Computed values

compound & symmetry & case & functional & remark & result \\
\hline
Ga in place of one Mo atom 0.6 Å below the Si-terminated Mo3Si(110) surface & - & - & rev-vdW-DF2 & this method missed its lab check on pure metals & substitution energy (Ga taken from gaseous GaH3 minus 3/2 H2, Mo returned to solid Mo) -0.83 eV; segregation energy (from the like site 4.1 Å deep, negative if this site is favored) -0.83 eV \\
the aqueous equilibrium [Hg(NH3)2(H2O)3]²⁺ + NH3 ⇌ [Hg(NH3)3(H2O)2]²⁺ + H2O & - & - & PBE0-D3(BJ)/SMD//B3LYP-D4 with no outer waters & the same calculation in ωB97M-V/SMD missed its lab check; the method's mean absolute error on like measurements is 8.8 log units & log10 of the binding constant at 25 °C 2.9 \\
an isolated pair of neutral Ta and Pt atoms & - & lowest electronic state found & scalar-relativistic r2SCAN & - & energy of the next electron configuration found above the lowest (1.6 Å apart) 0.03 eV; energy of the next electron configuration found above the lowest (1.8 Å apart) 0.03 eV \\
the reaction cyclo[C(CH2CH3)(SiH3)CHCHCHCH]* → (EtCp)* + SiH3* on Si-terminated IrSi(011) (axes b < a < c) & - & - & r2SCAN+rVV10//rev-vdW-DF2 & not checked against measurements & reaction energy (each species adsorbed separately) -1.32 eV \\
amorphous In-Zn-O with In:Zn = 1:3 & - & H atom (neighbours Zn at 1.68 Å (which has 3 O), Zn at 1.72 Å (3 O); nearest O at 2.74 and 2.90 Å) at an O vacancy holding one H (charge +1; as H on metal; the missing O was bonded to 1 In and 3 Zn; nearest metals Zn at 2.0 Å, Zn at 2.0 Å, In at 2.4 Å, Zn at 2.4 Å and Zn at 3.2 Å) & LAK on r2SCAN geometries & such values missed their lab check, which had only other elements; a learned potential made the glass & quadrupole coupling C_Q of ²H 0.050 MHz; field-gradient asymmetry η 0.60 \\
β-silicon nitride & - & P at the Si position neighboring C at the Si position, ground-state configuration in each charge state & HSE06 hybrid DFT & not checked against measurements & lowest principal value of the elastic dipole (positive if it expands the crystal) (charge +1, Fermi level at the valence band top) -25.4 eV; middle principal value of the elastic dipole (positive if it expands the crystal) (charge +1, Fermi level at the valence band top) -14.3 eV; highest principal value of the elastic dipole (positive if it expands the crystal) (charge +1, Fermi level at the valence band top) 0.3 eV \\
C (carbon) & Fd3̄m, no. 227 & vacancy neighboring a substitutional O dopant, net charge -2, S = 1 spin state, roughly Cs-symmetric & PBEsol on HSE06 geometries & such values missed their lab check; not corrected for spin contamination; values under 150 MHz may be the supercell's & zero-field splitting D (spin-spin part only) 2746 MHz; size of the zero-field splitting E (spin-spin part only) 64 MHz \\
7 at.% F-doped silica glass (SiOF) modeled as Si₃₆F₈O₆₈ & - & reaction Si-O + HF → Si-F + H-O of one molecule with one Si-O bond, at one Si–O–Si linkage of 123°, 1.63 Å breaking bond selected for a low-energy final state, target Si bonded to 4 O, leaving O to 2 Si & r2SCAN on r2SCAN+rVV10 geometries & the same calculation in r2SCAN+rVV10 missed its lab check on reaction energies; the glass is a bond-switching model & reaction energy (from the free gas and the empty glass, negative if favourable) -0.57 eV \\
Si₀.₅Ge₀.₅(100)-(2×1) with one F per dimer atom & - & etch step H(g) → H (on its neighbour Si), with the surface's Ge-Si parted (the first reaction of H• near the Ge-Si dimer bond of (*Si)2(*SiF)GeF), starting geometry around one Si atom: Si-F bond of 1.59 Å, Si-Ge bonds of 2.38, 2.39 and 2.46 Å, in a cell of 1.22 nm² & RPBE//r2SCAN+rVV10 & not checked against measurements; its electronic state is in doubt; one random arrangement of the alloy & reaction energy (from the separated reactants to the product) -1.25 eV \\
gas-phase reaction ZnCl2(NHMe2) → ZnCl2 + HNMe2 & - & - & a collision-limit estimate on CCSD(T)//PBE0-D3(BJ) & not checked against measurements & log10 of an upper bound on the high-pressure rate constant in s⁻¹ (200 °C) 4.6; log10 of an upper bound on the high-pressure rate constant in s⁻¹ (300 °C) 6.8; log10 of an upper bound on the high-pressure rate constant in s⁻¹ (400 °C) 8.3 \\
SiO₂/4H-SiC(112̄0) & - & C atom (bonded to 4 Si at 1.86 to 1.88 Å; 3.1 Å from the defect's centre; 5.3 Å into the 4H-SiC from the interface) at a C vacancy (charge 0; 3.8 Å into the 4H-SiC from the interface) in a stack & HSE06 hybrid DFT & one small model of the interface & intrinsic-atomic-orbital (IAO) charge of C (ground state) -1.06 e \\
gas-phase dissociative ionization e⁻ + Mg(OH)(OMe) → Mg(OMe) + OH⁺ + 2 e⁻ & - & - & CCSD(T)//ωB97X-D3(BJ) & not checked against measurements & thermochemical threshold energy at 0 K 17.65 eV \\
H-precovered GaN(0001), reaction site excepted & - & reaction GaCl(g) + NH2* → NH(GaHCl)* (insertion in a surface bond) at a surface Ga atom, θ(H) = 3/4, H adsorbed on a neighbouring Ga atom, in-plane cell area 1.05 nm² & transition-state theory on ωB97M-V//r2SCAN+rVV10 & not checked against measurements; the surface rearranged as it relaxed & log10 of the rate of crossing the barrier in s⁻¹ (from the gas at 1 Torr, per free site, 700 °C) -4.2; log10 of the rate of crossing the barrier in s⁻¹ (from the gas at 1 Torr, per free site, 900 °C) -3.0; log10 of the rate of crossing the barrier in s⁻¹ (from the gas at 1 Torr, per free site, 1100 °C) -2.1; log10 of the rate constant of crossing the barrier in s⁻¹ (from the adsorbed state, 700 °C) -3.0; log10 of the rate constant of crossing the barrier in s⁻¹ (from the adsorbed state, 900 °C) -0.2; log10 of the rate constant of crossing the barrier in s⁻¹ (from the adsorbed state, 1100 °C) 1.8 \\
gas-phase reaction Al(CH3)Cl2 → Al(CH3)Cl + Cl & - & - & a collision-limit estimate on PBE0-D3(BJ) with Lindemann falloff & not checked against measurements & log10 of an upper bound on the rate constant in s⁻¹ (300 °C, in 100 Pa of N2) -26.9 \\
[TiOF₂(OH)₂]2- (solvent: water) & - & distorted square-based pyramidal, singlet spin state & B3LYP-D4/C-PCM with no outer waters & - & shortest bond length from Ti to F 1.924 Å; longest bond length from Ti to F 1.935 Å; bond length from Ti to oxo 1.689 Å; shortest bond length from Ti to hydroxide 1.967 Å; longest bond length from Ti to hydroxide 1.974 Å \\
amorphous 4:2:3 indium-gallium-zinc oxide & - & O atom (bonded to 2 In and 2 Zn at 2.02 to 2.12 Å), pristine structure from quench run 1 & r2SCAN with semicore states & such values missed their lab check; a learned potential made the glass & quadrupole coupling C_Q of ¹⁷O 2.30 MHz \\
gaseous SnH2(NMe3) & - & name: dihydrido(trimethylamine)tin & ωB97X-D3(BJ) & - & Sn-H distance (center to ligand) 1.774 Å; Sn-N distance 2.357 Å; H-Sn-H angle 93 degrees; H-Sn-N angle 86 degrees \\
surface reaction O₂(ad) → 2 O(ad) on Ir(111) with coadsorbed acetylacetonate (acac) at 3.1 nm⁻² & - & 1.61 nm² cell, acac: acetylacetonate & harmonic transition-state theory on rev-vdW-DF2 & this method missed its lab check on clean surfaces' barriers; the layer rearranges into a lower form than its reference; an adsorbed state may be short-lived; the layer has a lower arrangement that the search missed; the barrier may be far too high, as the path may not begin at the reactant's lowest pose; counts from the reactant's rearranged layer; the top may be too high, as its layer is in a higher form than the reactant's; the search may have missed a lower arrangement of the layer & log10 of the forward rate constant in s⁻¹ (200 °C) 9.2; log10 of the forward rate constant in s⁻¹ (300 °C) 9.9; log10 of the forward rate constant in s⁻¹ (400 °C) 10.4 \\
sixth intermediate in the aqueous cleavage of the Si-N bond of Si(NH2)2F-NHSiH3 (a cluster model of silicon nitride) by water (helped by NH4⁺) & - & 3 further explicit waters, etchant at 1 mol/L, associative path; at this point: adduct & ωB97M-V/SMD//B3LYP-D4 & - & Si-N Wiberg bond order (bond to the leaving group) 0.44; intrinsic atomic orbital charge on the central Si 1.81 e; intrinsic atomic orbital charge on the leaving N -0.93 e \\
CH₃CO* on Co/Si-terminated CoSi₂(110) & - & - & RPBE//rev-vdW-DF2 & the same calculation in rev-vdW-DF2 missed its lab check & formation energy (against CH4(g), H2O(g) and H2(g)) 2.34 eV \\
a-Ga₂O₃ & - & Ga atom (bonded to 5 O; 3.22 Å from the defect) at an O vacancy holding one H (charge +1; as H on metal; the missing O was bonded to 4 Ga; nearest metals Ga at 1.8 Å, Ga at 2.1 Å, Ga at 2.2 Å, Ga at 2.3 Å and Ga at 3.4 Å) & HSE06 on r2SCAN geometries & such values missed their lab check; a learned potential made the glass & quadrupole coupling C_Q of ⁷¹Ga -17.4 MHz \\
amorphous WO₃ with 4.1 OH/nm² (model of the native oxide on W) & - & tetrakis(dimethylamido)hafnium adsorbed on a full inhibitor layer of trimethoxy(propyl)silane (bound by Si(nPr)(OMe)3 + H* → SiC5H13O2* + CH4O; 2.0 per nm²), surface cell area 1.46 nm² & HSE06-D3(BJ)//r2SCAN+rVV10 & not checked against measurements; its electronic state is in doubt; may be too low, as electrons probably enter the slab's coarsely sampled conduction band; one patch of a glass that a learned potential made; the adsorbed precursor has a lower state, perhaps behind a barrier & molecular adsorption energy (negative if bound) -0.62 eV \\
amorphous In-Ga-Zn oxide (In:Ga:Zn = 1:1:2) & - & O atom (bonded to 2 In and 2 Zn; 2.36 Å from the defect) at interstitial H (charge -1; as H on metal; nearest metals In at 1.8 Å, In at 1.9 Å, Zn at 2.2 Å, Zn at 2.9 Å and Zn at 3.2 Å) & HSE06 on r2SCAN geometries & such values missed their lab check; a learned potential made the glass; usually not the lowest form at this charge; includes a lasting rearrangement of the glass & quadrupole coupling C_Q of ¹⁷O 2.58 MHz \\
loss of one H atom from adsorbed CHC(CF₃)O to the Rh(111) surface, leaving CC(CF₃)O* and H* & - & - & r2SCAN+rVV10//rev-vdW-DF2 & the same calculation in rev-vdW-DF2 missed its lab check; the slab's lower magnetic state isn't used & activation barrier from the adsorbed reactant 0.52 eV \\
bare Ru(0001) & - & bis(ethylcyclopentadienyl)ruthenium adsorbed on a full inhibitor layer of hexanethiol (bound by HexSH → C6H13S* + ½ H2; 5.7 per nm²), 1.57 nm² cell & r2SCAN+rVV10 & not checked against measurements & molecular adsorption energy (negative if bound) -0.41 eV \\
dissociation of adsorbed SiFN(CH₃)₂ into adsorbed SiN(CH₃)₂ and an adsorbed F atom on Si-terminated MnP-type RhSi(011) (axes b < a < c) & - & - & RPBE//rev-vdW-DF2 & - & activation barrier from the adsorbed reactant 0.67 eV \\
gaseous SiHCl2I & - & name: dichloroiodosilane & r2SCAN-D4//ωB97X-D3(BJ) & this method's mean absolute error is over its lab check's limit & vertical ionization energy 9.86 eV \\
perovskite SrTiO3 & - & (110) film clamped to the lattice of SrIrO3, space group Cc & DD-PBE0 on r2SCAN+rVV10 geometries & not checked against measurements; its symmetry isn't settled & calculated band gap 3.42 eV \\
H-terminated Si(111) (one H per surface Si) after addition of 3.5 HCl per nm² & - & recoil ejection of SiCl3 from the surface, 3.779 eV center-of-mass recoil of SiCl₃ along the outward normal, with its Si atom 1.10 Å below the highest atom and 1 Si-Si bond to the substrate, cell area 1.15 nm², T = 0 K, one trajectory & r2SCAN molecular dynamics & - & gain in potential energy (at 22.79 fs) 0.50 eV; gain in potential energy (at 49.19 fs) 1.33 eV; gain in potential energy (at 82.19 fs) 2.36 eV; gain in potential energy (at 137.19 fs) 3.26 eV \\
clean Pt(111) & - & reacted SiMe3Cl (split into C3H9Si (on Pt) and Cl (on Pt)), areal coverage of 0.94 per square nanometer & r2SCAN on r2SCAN+rVV10 geometries & other products may be lower & work function with the adsorbate 5.13 eV \\
clean Cu(111) & - & inhibitor layer of thiophene (bound by thiophene → C4H3S* + ½ H2), surface cell area 1.48 nm² & RPBE//r2SCAN+rVV10 & r2SCAN+rVV10 missed its lab check on layers' densities and losses; the full layer is unfavourable at 200 °C and 100 Pa & reaction energy per added molecule (from 4 to 4.7 per nm²) 1.77 eV; reaction energy per added molecule (from 4.7 to 5.4 per nm²) 3.35 eV \\
ZnTe (zinc telluride) & F4̄3m, no. 216 & I_Te at the ISF on the (111) plane, charge state +1 & PBEsol on r2SCAN geometries & not checked against measurements & segregation energy (on the site nearest the fault plane, negative if bound, from the side of the polar fault on which the guest's energy is lower) -0.014 eV \\